[PBEsol on HSE06 bands + spin-orbit coupling] ordered In0.25Al0.75Sb in P-43m, holes: total density-of-states effective mass at 300 K = 0.63 m_e, effective DOS at 300 K = 1.2 ×10¹⁹ per cm³, calculated Seebeck coefficient S at 300 K and 1 × 10¹⁸ cm⁻³ = 390 uV/K, modeled maximum power factor at 300 K = 24 μW/(cm K²), clamped-ion dielectric permittivity ε(∞) = 11.0, total dielectric constant (electronic + ionic) = 12.5
[PBEsol on HSE06 bands + spin-orbit coupling] gamma-InSe, holes: total density-of-states effective mass at 300 K = 0.58 m_e, effective DOS at 300 K = 1.1 ×10¹⁹ per cm³, calculated Seebeck coefficient S at 300 K and 1 × 10¹⁸ cm⁻³ = 390 uV/K, modeled maximum power factor at 300 K = 8.9 μW/(cm K²), clamped-ion dielectric permittivity ε(∞) = 7.10, total dielectric constant (electronic + ionic) = 9.6
[PBEsol on HSE06 bands] zinc-blende ZnSe in F-43m, electrons: total density-of-states effective mass at 300 K = 0.14 m_e, effective DOS at 300 K = 0.12 ×10¹⁹ per cm³, calculated Seebeck coefficient S at 300 K and 1 × 10¹⁸ cm⁻³ = -210 uV/K, modeled maximum power factor at 300 K = 5.3 μW/(cm K²), clamped-ion dielectric permittivity ε(∞) = 6.20, total dielectric constant (electronic + ionic) = 9.3
[PBEsol on HSE06 bands] InGaO3 II, electrons: total density-of-states effective mass at 300 K = 0.24 m_e, effective DOS at 300 K = 0.29 ×10¹⁹ per cm³, calculated Seebeck coefficient S at 300 K and 1 × 10¹⁸ cm⁻³ = -260 uV/K, modeled maximum power factor at 300 K = 4.4 μW/(cm K²), clamped-ion dielectric permittivity ε(∞) = 4.00, total dielectric constant (electronic + ionic) = 12.3
[PBEsol on HSE06 bands] ZrO2 in P42/nmc, electrons: total density-of-states effective mass at 300 K = 0.94 m_e, effective DOS at 300 K = 2.3 ×10¹⁹ per cm³, calculated Seebeck coefficient S at 300 K and 1 × 10¹⁸ cm⁻³ = -440 uV/K, modeled maximum power factor at 300 K = 3.6 μW/(cm K²), clamped-ion dielectric permittivity ε(∞) = 4.80, total dielectric constant (electronic + ionic) = 68.5
[PBEsol on HSE06 bands] 6H-SiC, electrons: total density-of-states effective mass at 300 K = 1.7 m_e, effective DOS at 300 K = 5.8 ×10¹⁹ per cm³, calculated Seebeck coefficient S at 300 K and 1 × 10¹⁸ cm⁻³ = -490 uV/K, modeled maximum power factor at 300 K = 76 μW/(cm K²), clamped-ion dielectric permittivity ε(∞) = 6.40, total dielectric constant (electronic + ionic) = 9.8
[PBEsol on HSE06 bands + spin-orbit coupling] LiNbO3-type ZnSnO3 in R3c, holes (remark: At their thermal speed the carriers would travel less than 0.5 nm between collisions, so transport in bands, which the calculation assumes, doesn't hold): total density-of-states effective mass at 300 K = 8.0 m_e, effective DOS at 300 K = 56 ×10¹⁹ per cm³, calculated Seebeck coefficient S at 300 K and 1 × 10¹⁸ cm⁻³ = 730 uV/K, modeled maximum power factor at 300 K = 7.9 μW/(cm K²), clamped-ion dielectric permittivity ε(∞) = 4.20, total dielectric constant (electronic + ionic) = 17.0
[PBEsol on HSE06 bands + spin-orbit coupling] ordered InAs0.25P0.75 in P-43m, holes: total density-of-states effective mass at 300 K = 0.78 m_e, effective DOS at 300 K = 1.7 ×10¹⁹ per cm³, calculated Seebeck coefficient S at 300 K and 1 × 10¹⁸ cm⁻³ = 420 uV/K, modeled maximum power factor at 300 K = 21 μW/(cm K²), clamped-ion dielectric permittivity ε(∞) = 10.1, total dielectric constant (electronic + ionic) = 13.0
[PBEsol on HSE06 bands + spin-orbit coupling] zinc-blende AlAs in F-43m, holes: total density-of-states effective mass at 300 K = 0.91 m_e, effective DOS at 300 K = 2.2 ×10¹⁹ per cm³, calculated Seebeck coefficient S at 300 K and 1 × 10¹⁸ cm⁻³ = 420 uV/K, modeled maximum power factor at 300 K = 17 μW/(cm K²), clamped-ion dielectric permittivity ε(∞) = 8.40, total dielectric constant (electronic + ionic) = 10.4
[PBEsol on HSE06 bands + spin-orbit coupling] LiNbO2 in P6_3/mmc, electrons: total density-of-states effective mass at 300 K = 2.7 m_e, effective DOS at 300 K = 11 ×10¹⁹ per cm³, calculated Seebeck coefficient S at 300 K and 1 × 10¹⁸ cm⁻³ = -580 uV/K, modeled maximum power factor at 300 K = 5.1 μW/(cm K²), clamped-ion dielectric permittivity ε(∞) = 7.50, total dielectric constant (electronic + ionic) = 14.0
[PBEsol on HSE06 bands + spin-orbit coupling] tetragonal BaO2, holes (remark: At their thermal speed the carriers would travel less than 0.5 nm between collisions, so transport in bands, which the calculation assumes, doesn't hold): total density-of-states effective mass at 300 K = 4.4 m_e, effective DOS at 300 K = 23 ×10¹⁹ per cm³, calculated Seebeck coefficient S at 300 K and 1 × 10¹⁸ cm⁻³ = 660 uV/K, modeled maximum power factor at 300 K = 2.7 μW/(cm K²), clamped-ion dielectric permittivity ε(∞) = 3.20, total dielectric constant (electronic + ionic) = 18.6
[PBEsol on HSE06 bands] rutile SnO2, electrons: total density-of-states effective mass at 300 K = 0.23 m_e, effective DOS at 300 K = 0.28 ×10¹⁹ per cm³, calculated Seebeck coefficient S at 300 K and 1 × 10¹⁸ cm⁻³ = -260 uV/K, modeled maximum power factor at 300 K = 4.6 μW/(cm K²), clamped-ion dielectric permittivity ε(∞) = 4.00, total dielectric constant (electronic + ionic) = 11.9